DFT results

crystal; symmetry; theory; effective hole mass parallel to b [m_0]; hole effective mass at 3° from the a* axis [m_0]; m* of holes at 3° from the c-axis [m_0]
Sr2GeS4; P21/m; r2SCAN+rVV10; 0.32; 3.0; 7.4